Simulation summary

When AgInSeTe in R3m (+2.4% biaxial strain in the (0001) plane) is calculated with WC (remark: doubtful), the mean carrier speed at the Fermi energy is 3.160 10⁵ m/s.
We ran optB88-vdW on C₂₂H₂₅Br₂NO₂S₂Ge in No. 2 and found that its calculated smallest valence-to-conduction band gap at the same k-point is 1.626 eV.
When C₄H₄O₂ in No. 4 (at 2 GPa) is calculated with PBEsol+D3(BJ), the calculated energy band gap is 3.37 eV.
When C₂Hf₃S₂Zr in No. 164 is calculated with PET-OMat-S (machine-learned potential), the shear sound speed (polycrystalline) is 3.505 km/s and the Debye temperature from elastic wave velocities is 466.1 K.
We ran DFT-PBEsol on the osmium oxide Os₄O₅ in No. 63 and found that its Debye temperature from elastic wave velocities is 352.3 K.
We ran MACE-MPA-0 (machine-learned potential) on the vanadium tungsten cobalt germanide V₃WCo₄Ge₄ in No. 6 and found that its E_f is -0.24 eV per atom.
When the silver niobium tungsten oxide AgNbWO₆ in No. 113 is calculated with MN15-L (remark: doubtful), the directionally averaged hole effective mass (harmonic mean) is 3.965 m_e.
When the Mg-Pt-Zn compound Mg₃Pt₃Zn₂ in No. 71 (+1% biaxial strain in the (001) plane) is calculated with SevenNet-0 (machine-learned potential), the volume is 15.7 Å^3/atom.
When the V-Ru compound V₇Ru in No. 139 (-1.5% uniaxial strain along [001]) is calculated with PET-OMat-S (machine-learned potential), the volume is 13.3 Å^3/atom.
We ran DFT-PBEsol on Hf6SnBi2 in P-62m and found that its D(E) averaged from about 0.2 eV below to about 0.2 eV above EF is 0.430 states/eV per atom, its Voigt–Reuss–Hill shear modulus is 36.78 GPa, its isotropic Young's modulus in the Voigt–Reuss–Hill (VRH) scheme is 99.92 GPa, its elastic constant C11 is 169.5 GPa, its elastic constant C12 is 113.4 GPa and its elastic constant C13 is 86.04 GPa.
When the barium palladium oxide BaPd₄O₈ in No. 166 is calculated with DFT-PBEsol (remark: doubtful: a missing or small moment may come from starting with too little spin, or none), the D(E) averaged from about 0.4 eV below to about 0.4 eV above EF is 0.824 states/eV per atom.
When PbBe3S3Se in Pmm2 is calculated with DFT-PBEsol (remark: doubtful), the directionally averaged hole effective mass (harmonic mean) is 0.503 m_e.
When the scandium ruthenium nickel germanide ScRuNiGe₂ in No. 119 is calculated with DFT-PBEsol, the calculated energy band gap is 0.00 eV.
When Mn3VRh4 in Im-3m is calculated with DFT-PBEsol, the E_f is -0.13 eV per atom.
When ZnAlNSe in R3m is calculated with DFT-r2SCAN, the bulk modulus B0 is 114 GPa.
When CdPb₃SSe₃ in No. 99 is calculated with vdW-DF2, the lowest q = 0 optical phonon frequency ν_opt (minus sign if imaginary) is -46.35 cm⁻¹.
When B3Al5As3P5 in R3m is calculated with DFT-PBEsol, the electron effective mass is 0.37 m_e.
We ran rev-vdW-DF2 on C₂PbSi in No. 25 and found that its volume is 15.7 Å^3/atom.
When GeSnTe4 in Cmc21 is calculated with r2SCAN+rVV10, the E_f is -0.07 eV per atom.
When AsCa₄In₄P₃ in No. 6 is calculated with DFT-r2SCAN, the calculated energy band gap is 0.00 eV.
When the Pd-Ni-Au-In compound PdNi₂AuIn₆ in No. 6 is calculated with SevenNet-0 (machine-learned potential), the lowest q = 0 optical phonon frequency ν_opt (minus sign if imaginary) is 34.88 cm⁻¹.
When the calcium zinc arsenide CaZn₂As₂ in No. 129 is calculated with r2SCAN+rVV10, the calculated energy band gap is 0.00 eV.
We ran DFT-HSE06 on CsF₅KMoO in No. 44 (-2% biaxial strain in the (010) plane) and found that its volume is 20.2 Å^3/atom.
We ran PET-OMat-S (machine-learned potential) on ZrNb3Fe in R3m and found that its volume is 17.4 Å^3/atom.